{"compound": "isolated system of one neutral silicon atom and one neutral palladium atom", "system": "lowest potential curve found, separated-atom asymptote set to zero", "method": "scalar-relativistic LDA", "remark": "not checked against measurements", "two-body interaction energy at 0.2 Å separation [eV]": 11474.8, "two-body interaction energy at 0.25 Å separation [eV]": 7033.9, "two-body interaction energy at 0.3 Å separation [eV]": 4633.6, "two-body interaction energy at 0.35 Å separation [eV]": 3227.1, "two-body interaction energy at 0.4 Å separation [eV]": 2286.4, "two-body interaction energy at 0.45 Å separation [eV]": 1634.7}